Simulation summary

formula; case; functional; remark; maximum total electron-impact ionization cross section [Å²]
gaseous BMe2(hfac); name: (hexafluoroacetylacetonato)dimethylborane; binary-encounter-Bethe (BEB) theory on G0W0 levels//ωB97X-D3(BJ); this method missed its lab check; 25.5